bare, unpassivated amorphous Al₂O₃, surface Al atom (bonded to 3 O, and to N of the adsorbate; 0.2 Å below the adsorbate-free surface's top heavy atom) beside intact adsorbed aniline, coverage 0.90 per nm² | r2SCAN ΔSCF on r2SCAN+rVV10 geometries (remark: one small patch, and a learned potential made the glass; its calibration, in a metal, may not carry over) | binding energy E_b of the aluminum 2p3/2 level with respect to the vacuum level of the surface without adsorbates (calibrated to one measured line): 79.33 eV
zinc-blende InP (F-43m, no. 216), O_{P}–N_{P}, charge +1, atom: O with 3 In at 2.22 to 2.23 Å, part of the defect | r2SCAN ΔSCF (remark: such values missed their lab check; one k-point can split like atoms by about 0.3 eV) | O 1s core-level shift with respect to O_P in the +1 charge state: -0.42 eV | initial-state contribution to the O 1s core-level shift relative to substitutional O on the P site in charge state +1: -0.57 eV | core-hole screening contribution to the O 1s binding-energy shift with respect to substitutional O_P with charge +1: 0.15 eV
wurtzite BeO (P6₃mc, no. 186), F_{O}–F_{O}, charge -2 | r2SCAN (remark: leaves out electrons in basins with no nucleus) | average Bader charge of 2 O atoms 2.5 Å from the defect center: -1.75 e | QTAIM charge of a single O atom 2.7 Å away from the defect centre: -1.72 e | QTAIM charge of a single Be atom 2.9 Å away from the defect centre: 1.73 e | QTAIM charge of a single O atom 3.2 Å away from the defect centre: -1.71 e | QTAIM charge of a single Be atom 3.3 Å away from the defect centre: 1.73 e | QTAIM charge of a single O atom 3.3 Å away from the defect centre: -1.71 e
a-ZrO₂/a-Al₂O₃ stack, Zr atom (bonded to 7 O at 2.08 to 2.23 Å; 2.2 Å from the defect's centre; 4.0 Å into the amorphous ZrO2 from the interface) at an O vacancy (charge +2; 4.1 Å into the amorphous ZrO2 from the interface) in a stack | PBEsol ΔSCF on HSE06 geometries (remark: atoms' shifts narrowly missed their lab check; one small model of the interface; includes a wider rearrangement of the stack) | Zr 3d binding energy shift with respect to the same atom without the defect: 0.45 eV | initial-state contribution to the Zr 3d core-level shift relative to the same atom without the defect: 0.50 eV | screening part of the defect-induced Zr 3d core-level shift (same atom, with vs. without the defect): -0.05 eV
CH₃CH(CH₂)CH₃(ads) on RuAl(110), mixed Al–Ru termination, 1.01 nm² cell | rev-vdW-DF2 | φ (coverage 1.0 nm⁻²): 4.13 eV | Bader net charge per adsorbed species (mean) at 1.0/nm²: -0.37 e | φ (coverage 2.0 nm⁻²): 3.57 eV | Bader net charge per adsorbed species (mean) at 2.0/nm²: -0.43 e | φ (coverage 3.0 nm⁻²): 3.23 eV | Bader net charge per adsorbed species (mean) at 3.0/nm²: -0.44 e
product complex (PC) for the abstraction Ga(CH₃)₃(g) + O(g) → Ga(CH₂)(CH₃)₂(g) + OH(g), triplet | ωB97M-V//ωB97X-D3(BJ) (remark: not checked against measurements) | H_rel (298 K, separated reactants as zero): -159.7 kJ mol⁻¹
O interstitial near the interfaces of HfO₂ on SiO₂ on Si(110), 0.9 Å into the amorphous SiO2 from interface 3, the second interface of SiO2 with HfO2, bonded to 1 Hf + 1 O + 1 Si at charge 0, bonded to 1 Hf + 1 Si at charge -2, Fermi level at the VBM of Si, against O2 molecules | HSE06 (remark: one site in one model; includes a wider rearrangement of the stack; not converged with the cell's size; not checked against measurements) | formation energy of the -2 charge state: 1.23 eV
inverse spinel Zn₂SnO₄ (P4₁22, no. 91), Be_{Zn}, on the 4a site with 6 O neighbours at a mean 2.13 Å, with the pure elements as reservoirs | HSE06 (remark: not checked against measurements) | formation energy with the Fermi level at midgap: -1.60 eV | preferred defect charge q with the electron chemical potential at mid-gap: 0.00 e | E_form at the VBM (q = +2): -2.42 eV | E_form at the VBM (q = +1): -2.04 eV | E_form at the VBM (q = 0): -1.60 eV
bare Ru(0001), band of the antisymmetric deformation of CH3 bonded to Si (mixed with the antisymmetric deformation of CH3 bonded to Ru and Si; 2 modes per cell) at the reacting site after the step SiHMe3 → SiMe3* + H*, 1.0 nm² cell | r2SCAN+rVV10 (remark: the product may have lower forms) | weight of the assigned motion in the band: 76 %
unsupported orthorhombic GeO₂(100) film (α-PbO₂ type, Pbcn, 2 cation layers), indexed on a 4.3 × 5.3 × 4.8 Å cell, bare | LDA on r2SCAN+rVV10 geometries (remark: not checked against measurements) | ΔE_bulk of the parent crystal vs. rutile (P42/mnm): 91.3 meV per cation
bare tetragonal SrTiO3(001), SrO-ended, ordered monolayer of the carboxylic acid C9H18O2 (R-COOH → RCOO* + H*, R = octyl, H* on a surface anion), 3.3 molecules per nm², 1 per cell | rev-vdW-DF2 (remark: this kind of calculation missed its lab check; such changes were mostly too negative) | Φ_coated − Φ_uncoated (step in E_vac at zero band bending): 1.48 eV
4H-SiC(000-1) with one H per top C atom, after an uptake of 6.1 HF nm⁻², reaction HF(g) → HF(surface, split or whole), 0.98 nm² cell | RPBE//r2SCAN+rVV10 (remark: r2SCAN+rVV10 missed its lab check on metals; a rebuilt layer, which a real surface needn't reach; on the hexagonally stacked one of this polytype's two terraces) | average ΔE of reaction over the coverage range from zero to the present coverage: -0.84 eV | coverage-averaged reaction energy, 4.1 nm⁻² → this coverage: -0.95 eV
HF-mediated Si–N bond breaking with H₃O⁺ participation in the Si(OH)₂F-NHSiH₃ cluster model of SiN_x in aqueous media, 3 further explicit waters, etchant at 1 mol/L, its parts already together, associative path | ωB97M-V/SMD//B3LYP-D4 (remark: this method missed its lab check) | Gibbs free energy of the reactant complex relative to the separated reactants at 25 °C: 26.9 kJ mol⁻¹
monoclinic HfO₂ (P2₁/c, no. 14), Ta_{Hf}–S_{O}, charge -1, spin 1, on the O site with 3 Hf at a mean 2.08 Å, about C1 symmetry, nucleus: O with 3 Hf at 2.12 to 2.24 Å and 1 Ta at 2.24 Å, 2.24 Å from the atom with the most spin | r2SCAN on HSE06 geometries | C_Q(¹⁷O): -1.57 MHz | atomic spin population (Voronoi partitioning): 0.068 electrons
gaseous B(OiPr)2, name: diisopropoxoboron | G0W0@ωB97X-D3(BJ)//ωB97X-D3(BJ) (remark: not checked against measurements) | binding energy of occupied level 1, counted from the highest, with levels of like energy grouped: 7.8 eV | binding energy of occupied level 2, counted from the highest, with levels of like energy grouped: 10.6 eV | binding energy of occupied level 3, counted from the highest, with levels of like energy grouped: 11.7 eV | binding energy of occupied level 4, counted from the highest, with levels of like energy grouped: 11.9 eV | binding energy of occupied level 5, counted from the highest, with levels of like energy grouped: 12.0 eV | binding energy of occupied level 6, counted from the highest, with levels of like energy grouped: 13.1 eV
adsorbed CH₃C(CH)CH → adsorbed CH₃C(C)CH + adsorbed H on θ-CuAl₂(101) with Al/Cu termination | harmonic transition-state theory on RPBE//rev-vdW-DF2 | log10 of the reverse rate constant in s⁻¹ at 300 °C, per site at unit coverages: 4.2
Zr–N bond breaking by HF₂⁻(aq) in the ZrF₃-NHZr(OH)₃ cluster model of an oxidized Zr nitride surface, 3 further explicit waters, etchant at 1 mol/L, a path on which the metal first binds the new group | ωB97M-V/SMD//B3LYP-D4 (remark: this method missed its lab check; includes the metal's uptake of water; the metal may hold too few waters; forms with a further bridge, which can be much lower, were left out) | ΔG(separated reactants → transition state 2) for forming the Zr–F bond at 25 °C: -186.5 kJ mol⁻¹ | ΔG(separated reactants → Zr-N cleavage TS3) at 25 °C: -186.2 kJ mol⁻¹
ZrB2 (P6/mmm), Hf migration by the vacancy mechanism, on Zr's site, paired with a vacancy of Zr | r2SCAN (remark: this method missed its lab check; may not be converged with the cell's size) | extrinsic diffusion activation energy (fixed vacancy concentration): 6.19 eV
hydroxylated wurtzite ZnO(0001) surface with 5.6 OH per nm² in bridge sites, Cl atom (in Cl2HSi; bonded to Si; Cl-Si 2.11 Å) of reacted SiHCl3 (split into Cl2HSi (on O) and Cl (on Zn)), coverage 0.92 per nm² | HSE06 ΔSCF on r2SCAN+rVV10 geometries (remark: not checked against measurements; the slab has an unscreened polarization field; other products may be lower) | Cl 2p3/2 binding energy shift relative to Cl bonded to Si in gas-phase SiHCl₃: -3.25 eV
W2C (P-31m), Sb on C's site, the lowest of the inequivalent sites | PBEsol on r2SCAN geometries (remark: not checked against measurements) | Sb impurity formation energy, referenced to bulk Sb and diamond: 7.47 eV
wurtzite GaN (P63mc), In on Ga's site next to a vacancy of N, in its lowest form at each charge | HSE06 (remark: not checked against measurements) | Ω_rel at q = 0: 4.4 Å^3 | dE_f/dε for biaxial strain in the (001) plane, tension positive, q = 0: -4 meV/% | dE_f/dε for uniaxial stress ∥ [100] (ε > 0 in tension, q = 0, min. over orientations): -8 meV/% | strain sensitivity of the defect formation energy under [100] uniaxial tensile stress, signed maximum over orientations (q = 0): 12 meV/%
hydroxylated monoclinic ZrO2(-111), with 2.3 terminal OH, 2.3 bridging OH and 2.3 H2O per nm², recoil ejection of H2O from the surface, kick along the outward normal to the group H2O as a whole, which has 1 O-Zr bond to the surface and whose O lies 0.23 Å below the highest atom, 1.33 nm² cell at 0 K | RPBE on r2SCAN geometries (remark: not checked against measurements) | energy to remove a neutral H₂O fragment to infinity without any relaxation: 0.96 eV
dissociation of adsorbed SiBrN(CH₃)₂ into adsorbed SiN(CH₃)₂ and adsorbed Br on the Si-terminated (021) surface of C49-TiSi₂ (indexed with a < c < b) | optB88-vdW//rev-vdW-DF2 (remark: the same calculation in rev-vdW-DF2 missed its lab check) | E_TS − E_IS, with the adsorbed reactant as initial state: 0.45 eV
the gas-phase dissociation V(NtBu)Br3 → VBr3 + NtBu | r2SCAN-D4//ωB97X-D3(BJ) (remark: not checked against measurements; the double hybrid and the other functionals disagree) | BDE at 0 K: 4.24 eV
H loss from Si₂H₆* to give SiH₃SiH₂* and H* on the Si-terminated (10-12) facet of NbSi₂ already carrying 6.5 Br adatoms per nm², 1.53 nm² cell | r2SCAN+rVV10//rev-vdW-DF2 (remark: the same calculation in rev-vdW-DF2 missed its lab check on clean surfaces' barriers; the saddle has no imaginary mode on a rigid slab; the surface itself rearranges; DFT didn't follow the whole path; it binds differently on the clean surface) | transition-state destabilization relative to the clean surface, both energies referenced to the gas (positive = less stable): 1.37 eV
(010)-oriented 180° domain boundary in polar orthorhombic Zr₀.₈₂₁Ce₀.₁₇₉O₂, space group Pca2_1, with the tetragonal pattern reversed and the polar layers in register, which is locally Pbca, one random arrangement of 168 sites | PBEsol on r2SCAN+rVV10 geometries (remark: not checked against measurements) | domain wall energy: -10 mJ/m²
amorphous ternary oxide containing indium and zinc in a mole ratio of 1 to 3, Zn atom (bonded to 4 O; 3.49 Å from the defect) at an O vacancy (charge +2; the missing O was bonded to 1 In and 3 Zn; nearest metals Zn at 2.2 Å, Zn at 2.2 Å, In at 2.6 Å, Zn at 2.6 Å and Zn at 3.5 Å) | r2SCAN (remark: such values missed their lab check; a learned potential made the glass; the sign means little, as η is near 1) | ⁶⁷Zn quadrupolar coupling constant C_Q: -22.4 MHz | EFG asymmetry parameter η: 0.93
Si dangling bond back-bonded to two Si and one O near the SiO₂/Si(001) interface, 1.2 Å into the Si from interface 1, total charge +1, reaction: Si-H + H in a bond of the channel → bare Si + H2 | r2SCAN + harmonic transition-state theory (remark: one path at one site in one model; the reactants have a lower arrangement; only H's modes are counted; no tunnelling; the same calculation in HSE06 missed its lab check) | deuterium kinetic isotope effect (k_H/k_D) on the forward rate constant at 125 °C: 2.2 | deuterium kinetic isotope effect (k_H/k_D) on the forward rate constant at 400 °C: 1.7
amorphous In-Zn oxide (In:Zn = 1:2), O atom (bonded to 1 In and 3 Zn; 3.52 Å from the defect) at an O vacancy (charge 0; the missing O was bonded to 2 In and 2 Zn; nearest metals Zn at 1.5 Å, Zn at 1.6 Å, In at 2.3 Å, In at 2.6 Å and Zn at 2.9 Å) | r2SCAN (remark: such values missed their lab check; a learned potential made the glass) | ¹⁷O quadrupolar coupling constant C_Q: 3.60 MHz | EFG asymmetry parameter η: 0.50
diamond cubic Si (Fd-3m), Au on Si's site next to Ga on Si's site, charge -1, spin 1/2, about Cs symmetry, nucleus: Au with 3 Si at 2.36 to 2.39 Å and 1 Ga at 2.65 Å, part of the defect, 2.39 Å from the atom with the most spin | HSE06 (remark: transition-metal guests' couplings missed their lab check; the orbital term is left out, and may be large) | ¹⁹⁷Au principal hyperfine coupling constant of smallest magnitude: -1.38 MHz | middle-magnitude ¹⁹⁷Au hyperfine A-tensor eigenvalue: -54.0 MHz | principal component of the ¹⁹⁷Au HFC tensor with the largest absolute value: -66.7 MHz | core-polarization term of ¹⁹⁷Au A_iso: -5.74 MHz
amorphous ternary oxide containing gallium and zinc in a mole ratio of 1 to 2, O atom (neighbours Ga at 1.78 Å (which has 4 O), Ga at 1.80 Å (4 O), Zn at 2.44 Å (5 O)), defect-free, quenched sample 7, rearranged to a lower form, 1 eV broadening, energy scale calibrated to ZnO's measured peak | r2SCAN with a full core hole (remark: not checked against measurements; a learned potential made the glass) | oxygen K-edge photoabsorption cross section at peak 1 of 3: 0.86 Mb | X-ray absorption cross-section σ at the 2nd of 3 O K-edge peaks: 0.86 Mb | O K-edge absorption cross section at the 3rd of 3 peaks: 0.60 Mb
a bilayer of ZrSSe (S-Zr-Se from the bottom) on SnS2 with its upper layer shifted 7/12 of the cell's long diagonal from AbC CbA stacking, sites lettered from the bottom, anions in capitals, strained to a common lattice, AbC AcB is at 1/3 | r2SCAN+rVV10 (remark: not checked against measurements) | stacking energy ΔE_stack relative to the AbC AcB registry: -2.77 meV per unit cell | interlayer spacing d (between the facing atomic planes): 3.090 angstrom | dipole potential step (upper vacuum relative to lower vacuum): -62.6 mV